Computed values

crystal & space group & case & method & net spin moment [μ_B/atom] \\
\hline
Y$_2$MnGa$_3$(10$\bar{1}$0) surface & P6$_3$/mmc & t$_{film}$ = 4.8 Å & r2SCAN+rVV10 & 0.60 \\
Pd$_5$Ni(110) surface & P4/mmm & t$_{film}$ = 3.8 Å & PBEsol & 0.38 \\
Co$_2$Pd$_3$Ni$_4$ & C2/m & - & r2SCAN+rVV10 & 0.88 \\
Mn$_2$CrCGe(100) surface & I4/mcm & t$_{film}$ = 5.2 Å & HSE06 & 1.88 \\